Computed values

Compound & Case & Theory & Remark & ΔE vs. 0.5 SrTiO$_3$ (perovskite) + 0.5 LaAlO$_3$ (perovskite) [meV per formula unit] \\
\hline
coherent, periodic (110) multilayer of perovskite-phase SrTiO$_3$ and LaAlO$_3$ & alternating 1 and 1 cation planes, zero stress & GGA-PBEsol & not checked against measurements & 62.8 \\
(La, Al) co-substituted perovskite SrTiO$_3$ (4 La on Sr sites and 4 Al on Ti sites per 8 formula units) & single SQS, relaxed to zero stress & r2SCAN+rVV10 & not checked against measurements & 65.3 \\